Calculated properties

bare rutile SnO2 (110) slab, recoil ejection of O from the surface, cell 1.29 nm², 0 K, highest O in the slab (2 O-Sn bonds to the surface) recoiling with 7.515 eV at 50° from the outward normal, azimuth random and open, single trajectory; r2SCAN molecular dynamics; instantaneous restoring force experienced by O at time 9.06 fs 2.87 eV/Å; instantaneous restoring force experienced by O at time 20.76 fs 1.71 eV/Å; instantaneous restoring force experienced by O at time 39.56 fs 0.42 eV/Å; instantaneous restoring force experienced by O at time 63.69 fs 0.20 eV/Å; instantaneous restoring force experienced by O at time 93.25 fs 0.09 eV/Å
reconstructed β-Ga2O3(010) surface, free of adsorbates, recoil ejection of O from the surface, cell 1.37 nm², 0 K, highest O in the slab (2 O-Ga bonds to the surface) recoiling with 9.37 eV at 25° from the outward normal, azimuth random and open, single trajectory; r2SCAN molecular dynamics; instantaneous restoring force experienced by O at time 73.08 fs 0.19 eV/Å
initially bare TiN(100), then modified (N replaced by 2 O: 8.4 per nm²), recoil ejection of O from the surface, kick along the outward normal to the O atom, which has 3 O-Ti bonds to the surface and lies 0.21 Å below the highest atom, 0.71 nm² cell at 0 K, one trajectory after a recoil of 11.51 eV; r2SCAN molecular dynamics; instantaneous restoring force experienced by O at time 48.95 fs 0.89 eV/Å; instantaneous restoring force experienced by O at time 63.02 fs 0.32 eV/Å